Computed values

amorphous SiO2 with 4.1 OH per nm², reaction [C2H3O2]* + Ru(C6H6)(chd) → [C2H3O2]Ru(C6H6)* + chd (Ru(C6H6)(chd) = (benzene)(1,3-cyclohexadiene)ruthenium) at a full inhibitor layer of acetic acid (bound by AcOH + OH* → C2H3O2* + H2O; 3.4 per nm²), 1.45 nm² cell by optB88-vdW//r2SCAN+rVV10 (remark: not checked against measurements; one patch of a glass that a learned potential made; the slab has a lower form) => energy of the separated products relative to the separated reactants 2.31 eV
elementary step N2* → 2 N* on the Si termination of tetragonal MoSi2(112) at a precoverage of 9.7 N nm⁻², periodic surface cell of 1.24 square nanometres by harmonic transition-state theory on rev-vdW-DF2 (remark: this method missed its lab check on clean surfaces' barriers; the surface itself rearranges; the layer rearranges into a lower form than its reference; the layer has a lower arrangement that the search missed; may include a further rebuilding of the surface) => log10 of the reverse rate constant in s⁻¹ at 300 °C, per site at unit coverages -2.6
bare (0001)-oriented ruthenium surface, intact adsorbed 1,2,4-triazole, surface concentration Γ = 0.99 nm⁻² by r2SCAN on r2SCAN+rVV10 geometries => electron work function (EWF) with adsorbate 4.23 eV
exchange reaction IrCl(CO)3(g) + BH3(g) → IrH(CO)3(g) + BH2Cl(g) by collision theory for hard spheres 5 Å across (remark: not checked against measurements; no saddle was found, and the real rate may be far lower) => decadic logarithm of an upper limit on the reaction rate constant in cm³ per molecule per second at 100 °C in the high-pressure limit -9.2, decadic logarithm of an upper limit on the reaction rate constant in cm³ per molecule per second at 200 °C in the high-pressure limit -9.2, decadic logarithm of an upper limit on the reaction rate constant in cm³ per molecule per second at 300 °C in the high-pressure limit -9.1, decadic logarithm of an upper limit on the reaction rate constant in cm³ per molecule per second at 400 °C in the high-pressure limit -9.1
reaction of [Ni(H2O)6]²⁺ with C2H2O2S²⁻ in water to give [Ni(C2H2O2S)(H2O)4] and 2 H2O, ligand, in any protonation state: thioglycolate by LC-ωPBE-D3(BJ)/SMD//B3LYP-D4 with no outer waters (remark: the same calculation in ωB97M-V/SMD missed its lab check; the method's mean absolute error on like measurements is 8.8 log units) => log stability constant (log₁₀ K) at 25 °C 25.6
am-Al2O3 with a surface OH concentration of 7.2 per nm², N atom (bonded to 2 C, and to Al of the surface) of intact adsorbed imidazole, surface concentration Γ = 0.90 nm⁻² by PBEsol ΔSCF on r2SCAN+rVV10 geometries (remark: one small patch, and a learned potential made the glass; the surface is metastable, as it has a lower form) => binding energy Eb of the nitrogen 1s level with respect to the vacuum level of the surface without adsorbates (calibrated to one measured line) 405.52 eV
Os-Al compound OsAl [Pm-3m], Os interstitial, lowest-energy non-dumbbell interstitial found, in an open site by PBEsol + dilute-defect thermodynamics with r2SCAN vibrations (remark: not checked against measurements; uses lower magnetic states in which it wasn't relaxed) => log10 of the equilibrium defect concentration per lattice site at 400 °C in the stoichiometric crystal -43.3, log10 of the equilibrium defect concentration per lattice site at 400 °C with 0.2 at.% excess Al -45.5, log10 of the equilibrium defect concentration per lattice site at 400 °C with 0.2 at.% excess Os -41.0
an isolated pair of neutral Cl and W atoms, lowest electronic state found by scalar-relativistic r2SCAN => highest occupied orbital eigenvalue εH at 0.3 Å -4.63 eV, highest occupied orbital eigenvalue εH at 0.35 Å -4.64 eV, highest occupied orbital eigenvalue εH at 0.4 Å -4.10 eV, highest occupied orbital eigenvalue εH at 0.45 Å -3.96 eV, highest occupied orbital eigenvalue εH at 0.5 Å -4.07 eV, highest occupied orbital eigenvalue εH at 0.6 Å -4.77 eV